Computed values

At the PBEsol + dilute-defect thermodynamics level, diplatinum silicide (Pt₂Si) (space group I4/mmm) (0.2 at.% Si-rich) (remark: the same calculation in r2SCAN missed its lab check on diffusion in compounds) shows a Q_eff for basal-plane diffusion via Pt vacancies at 300 °C, E_f + E_m of 1.68 eV, an effective activation energy for divacancy-mediated diffusion in the basal plane at 300 °C (formation + migration) of 4.43 eV, an effective activation energy for Pt interstitial-mediated diffusion in the basal plane at 300 °C (formation + migration) of 4.45 eV and an effective activation energy for Si interstitial-mediated diffusion in the basal plane at 300 °C (formation + migration) of 2.16 eV.